formula & space group & method & wavelength (dip in reflectance) [nm] & reflectance (dip in reflectance) [%] \\
\hline
Hf-Ti compound Hf$_3$Ti & Pmm2 & r²SCAN & 690 & 55 \\